HSE06 ΔSCF on r2SCAN+rVV10 geometries gives a surface Zr atom (bonded to 6 O, and to Cl of the adsorbate; 1.3 Å below the adsorbate-free surface's top heavy atom; one of 4 alike) beside reacted Si2Cl6 (split into Cl4Si2 (on O and Zr) and 2 × Cl (on Zr)) on bare monoclinic ZrO2(-111) (coverage 0.75 per nm²) (remark: its lab check passed, but had no case like this; its calibration, in a metal, may not carry over; other products may be lower; less sure for a transition metal in a compound) a core-level Zr 3d5/2 binding energy (from the vacuum level of the adsorbate-free surface, calibrated to one measured line) of 186.75 eV.